First-principles data

SCAN+rVV10 predicts that CaScZnGa (F4̄3m, #216) has a ΔHf of -0.44 eV/atom.